| Compound | Case | Functional | Remark | Result |
|---|---|---|---|---|
| attack of aqueous F⁻, accompanied by NH4⁺, on SiCN (modeled by the Si(CH3)(NH2)2-NHSiH3 cluster) with rupture of the Si–N bond | explicit solvation by 3 extra waters, 1 molar etchant in preassociated form, associative channel | ωB97M-V/SMD//B3LYP-D4 | this method missed its lab check; the change with temperature is unreliable; probably overstates the barrier, as another protonated group would leave first; ωB97M-V's Si-N barriers are far below those from measured etch rates | ΔG‡ at 80 °C (maximum rise in G from the reactants or any prior minimum) 67.3 kJ mol⁻¹; log10 k (Eyring, per bond, k in s⁻¹, 80 °C, 1 M preassociated etchant) 2.9 |
| pristine Ir(111) | band of the antisymmetric C-H stretch of CH3 bonded to C (one mode per cell) at the reacting site after the step Pt(MeCp)Me3 → Pt(MeCp)Me2* + Me*, cell area 1.0 nm² | r2SCAN+rVV10 | not checked against measurements; other bonds also changed, which the equation doesn't show; the product may have lower forms | infrared band strength per cell for out-of-plane polarisation 1.9 km/mol |